Computed values

Task: estimate the HSE06 result for monoclinic Li₈Ba₂BiSb₃ [Pm].
Answer: computed band gap 0.9 eV

Task: estimate the GGA-PBEsol result for Ti substituting for Hf (3-fold site) in Hf4CrN3 [P63/mmc] (4.17% Ti).
Answer: lattice parameter a 3.145 Å, c 24.34 Å, average nearest-neighbor distance at the 3-coordinate dopant site 2.080 Å and lattice volume change on a per-atom basis -0.580 %

Q: What does GGA-PBEsol give for Mo_Nb in rhombohedral Ba₂LaNbO₆ [R3̄] (sublattice concentration 1/4)?
A: The net spin magnetic moment per cell is 0.999 Bohr magnetons and the maximum site-projected spin moment is 0.659 Bohr magnetons.

Q: What does HSE12 give for HfZr5GaSb2 [Amm2]?
A: The electronic density of states near the Fermi level (within about 0.4 eV) is 0.276 states/eV per atom.